Calculated properties

Q: What does vdW-DF give for a neutral calcium-on-gold antisite defect (Ca_Au) (5-fold site) in Ga₄InAu₃Ca₂ (P-4m2) (30-site supercell)?
A: The DOS within ~0.4 eV of EF is 0.402 states/eV per atom.